With HSE, we obtain for cubic ZrPt₃ (+1.5% biaxial strain parallel to (001), zero out-of-plane strain) a lowest Γ-point phonon frequency excluding acoustic modes (imaginary reported as negative) of 103.5 cm^-1.